DFT results

Crystal, Symmetry, System, Theory, Result
Ga2Si2O7(1 1 0) slab, C2/m, 14.5 Å film, r2SCAN+D4, γ_surf 0.84 J/m²
Al2SiTe(1 1 0) slab, I-42d, 6.3 Å film, GGA-PBEsol, γ_surf 0.74 J/m²
NbMo2(1 1 0) slab, I4/mmm, 13.4 Å film, GGA-PBEsol, electron work function 4.53 eV
ilmenite-type ZnGeO3, R-3, "Co substituting for Zn, 1 in 8", RS-DDH, calculated largest eigenvalue gap in the neighborhood of the Fermi level 4.318 eV; calculated energy gap between occupied and unoccupied states 4.318 eV; cell spin magnetic moment 3 μ_B; largest on-site spin moment 2.674 μ_B
GaAlSeS, P-3m1, "2D sheet, 4 layers", HSE06+D3, CBM depth below vacuum 4.22 eV
Zr2WTiTe8, C2/m, -, r2SCAN+rVV10, lattice parameter a 13.51 angstrom; lattice constant b 7.638 angstrom; c-axis lattice parameter 6.592 angstrom; calculated density 7.006 g cm⁻³; average distance from each atom to its closest neighbor 2.795 angstrom; angle β between the conventional lattice vectors a and c 90.23 deg
MgPd2, Pnma, -, HISS, calculated band gap 0.00 eV
TiNbAl2, P4/mmm, -, HISS, volume per atom 16.3 Å3/atom